First-principles data

Task: estimate the HSE06 on r2SCAN geometries result for a Zn atom (bonded to 4 O at 1.91 to 2.20 Å) in amorphous InGaZnO4 with a low mass density of 5.53 g cm⁻³ (quenched, defect-free, sample ID 4) (remark: such values missed their lab check; a learned potential made the glass).
Answer: ⁶⁷Zn NQCC (C_Q) -39.4 MHz